Simulation summary

According to MACE-MPA-0 (machine-learned potential), AlGa$_{2}$PAs$_{2}$ in No. 6 has a formation energy of -0.4 eV atom⁻¹.